Q: What does r²SCAN give for a regular O atom near the interface of amorphous HfO2 on amorphous InGaZnO4 (4.0 Å into the amorphous InGaZnO4 from interface 1, total charge +1, reaction: O-H → H on another O, sought towards the channel's middle) (remark: one path at one site in one model; may include a change elsewhere in the stack; the start is hardly a minimum; the reactants have a lower arrangement; the start differs between HSE06 and r2SCAN; not checked against measurements)?
A: The forward energy barrier is 0.00 eV and the energy of the final state relative to the initial state is -0.70 eV.